Calculated properties

ScAsO4 (space group Cmcm, No. 63) | r2SCAN shifted to the HSE06 gap | refractive index na at 589 nm: 1.78 | n (E ∥ b, λ = 589 nm): 1.87 | refractive index at 589 nm for light polarized along c: 1.84
CsHSeO3 (space group P-1, No. 2) | r2SCAN shifted to the HSE06 gap | refractive index n for 589 nm light polarised at 10° to the c axis: 1.65 | 589 nm refractive index along an indicatrix axis inclined at 41° to a: 1.72 | refractive index at 589 nm in a direction 30° from the b axis: 1.76
ordered LiGe0.5Si0.5VO5 (space group Pm, No. 6) | r2SCAN shifted to the HSE06 gap | 589 nm refractive index along an indicatrix axis inclined at 14° to a: 1.93 | n (E ∥ b, λ = 589 nm): 2.01 | refractive index n for 589 nm light polarised at 18° to the c axis: 2.04
Li2Co3O6 (space group Cc) | r2SCAN+U shifted to the HSE06 gap | refractive index at 589 nm normal to the ab plane: 2.32 | n (E ∥ b, λ = 589 nm): 2.74 | refractive index na at 589 nm: 2.76